Simulation summary

Within r2SCAN+rVV10 on rev-vdW-DF2 geometries, an ordered monolayer of the sulfonic acid C18H38O3S (R-SO3H → RSO3* + H*, R = octadecyl, H* on a surface anion) on uncoated wurtzite-phase ZnO (10-10) (remark: this kind of calculation missed its lab check) is found to have a packing density with the lowest energy per molecule (out of 2.39, 2.98 and 3.98) of 2.39 molecules/nm².